At the r2SCAN level, an O atom (bonded to 2 In and 1 Ga; 3.15 Å from the defect) at interstitial H (charge -1; as H on metal; nearest metals In at 1.9 Å, In at 2.3 Å, Ga at 3.2 Å, In at 3.2 Å and In at 3.3 Å) in amorphous InGaZnO4 with a low mass density of 5.53 g cm⁻³ (remark: such values missed their lab check; a learned potential made the glass; usually not the lowest form at this charge) shows a quadrupole coupling C_Q of ¹⁷O of 4.72 MHz and a field-gradient asymmetry η of 0.56.